Computed values

## ScBiLaNaO6 in Pc
HSE06 results
calculated smallest direct band-gap energy Eg,dir: 3.73 eV

## MoO5S in P4/n
HSE06 results
calculated smallest direct band-gap energy Eg,dir: 1.83 eV
calculated band gap including spin-orbit coupling: 1.78 eV

## TaOI3 in P6_3/mcm
r2SCAN+rVV10 results
calculated smallest direct band-gap energy Eg,dir: 1.99 eV

## CaFeSiO5 in C2/c
HSE06 results
calculated smallest direct band-gap energy Eg,dir: 1.72 eV

## HfBa2O4 in I4/mmm
HSE06 results
calculated smallest direct band-gap energy Eg,dir: 5.06 eV

## NbGaO4 in C2/m
HSE06 results
calculated smallest direct band-gap energy Eg,dir: 5.53 eV
calculated band gap including spin-orbit coupling: 5.22 eV
D_calc: 5.07 g/cm^3
energy relative to competing phases: -14 meV/atom

## InHgCs3TeS3 in P2_1/c
HSE06 results
calculated smallest direct band-gap energy Eg,dir: 2.45 eV
calculated band gap including spin-orbit coupling: 2.34 eV

## Zr2N2Te in C2/c
HSE06 results
calculated smallest direct band-gap energy Eg,dir: 1.63 eV
calculated band gap including spin-orbit coupling: 1.45 eV

## Ba4PoO6 in R-3c
HSE06 results
calculated smallest direct band-gap energy Eg,dir: 3.10 eV
calculated band gap including spin-orbit coupling: 2.70 eV

## BaCN2 in I4/mcm
HSE06 results
calculated smallest direct band-gap energy Eg,dir: 4.03 eV

## Na3FeCrV3O12 in Ia-3
HSE06 results
calculated smallest direct band-gap energy Eg,dir: 3.15 eV

## Hf2ScLi4N5 in P2_1/c
HSE06 results
calculated smallest direct band-gap energy Eg,dir: 2.47 eV
calculated band gap including spin-orbit coupling: 2.43 eV